First-principles data

Crystal & System & Theory & Remark & Result \\
\hline
unterminated 4H-SiC(11$\bar{2}$0) surface & S atom (bonded to H and C, and to Si of the surface) of intact adsorbed EtSH, adsorption density 0.93 nm⁻² & HSE06 ΔSCF on r2SCAN+rVV10 geometries & not checked against measurements; at best metastable, as a reacted form is lower & S 2p3/2 core-electron binding energy shift (ΔCEBE) relative to S bonded to H and C in the free ethanethiol molecule 0.62 eV \\
bare Mo(110) & S atom (bonded to 4 Mo of the surface) of reacted SF4 (split into S (on Mo) and 4 × F (on Mo)), coverage 0.89 per nm² & r2SCAN ΔSCF on r2SCAN+rVV10 geometries & not checked against measurements; other products may be lower & work-function-corrected S 2p3/2 binding energy shift vs. S with 4 bonded F neighbours in SF$_4$ vapour (Φ of the adsorbate-free surface added) -11.20 eV; initial-state S 2p3/2 binding energy shift (vs. S bound to 4 F in gaseous SF$_4$, work function of the adsorbate-free surface added) -6.55 eV; final-state (FS) term of the S 2p3/2 CLS (ref. S bound to 4 F in SF$_4$ gas, adsorbate-free surface WF added) -4.65 eV \\
hydroxylated bixbyite In$_2$O$_3$(111) substrate with 3.4 × 10¹⁴ bridging OH groups/cm² & S atom (in SH; bonded to H, and to 2 In of the surface) of the adsorbed product of the step OH* + H2S → SH* + H2O, adsorption density 0.56 nm⁻² & PBEsol ΔSCF on r2SCAN+rVV10 geometries & not checked against measurements; the product may have lower forms & ΔBE(S 2p3/2) vs. gas-phase H$_2$S (reference S bonded to 2 H) -3.68 eV \\